Calculated properties

rSCAN run on TiAuAl (Immm, orthorhombic) finished: heat of formation = -0.51 eV atom⁻¹
PET-OMat-S (machine-learned potential) run on CaAu₅Zn (I-4m2, tetragonal) finished: heat of formation = -0.44 eV atom⁻¹
revTPSS run on BiSbTe₂S (P2/m, monoclinic) (remark: doubtful: it includes the strain energy of another functional's geometry) finished: heat of formation = -0.25 eV atom⁻¹
DFT (PBEsol) run on K2CdZrO4 (I-4) finished: heat of formation = -2.09 eV atom⁻¹
MS0 run on PtAgCu₂ (P2/m, monoclinic) (remark: doubtful: it includes the strain energy of another functional's geometry) finished: heat of formation = 0.01 eV atom⁻¹
DFT (r2SCAN) run on Zr₂ZnSi₂ (C2/c, monoclinic) finished: heat of formation = -0.78 eV atom⁻¹
DFT (LDA) run on Mg₆SSe₂Te₃ (Pm, monoclinic) finished: heat of formation = -1.07 eV atom⁻¹
DFT (PBEsol) run on Sr₂OI₂ (Ibam, orthorhombic) finished: heat of formation = -2.32 eV atom⁻¹